Simulation summary

crystal, system, theory, remark, "EB(Hf 4f7/2) (adsorbate-free surface E_vac = 0, calibrated to one experimental line) [eV]"
clean monoclinic HfO₂(001) surface, "surface Hf atom (bonded to 4 O, and to S of the adsorbate; 0.8 Å below the adsorbate-free surface's top heavy atom) beside reacted H2S (split into SH (on Hf) and H (on O)), adsorbate coverage of 0.95 per nm²", HSE06 ΔSCF on r2SCAN+rVV10 geometries, "its lab check passed, but had no case like this; the surface is metastable, as it has a lower form; its calibration, in a metal, may not carry over; other products may be lower; less sure for a transition metal in a compound", 21.88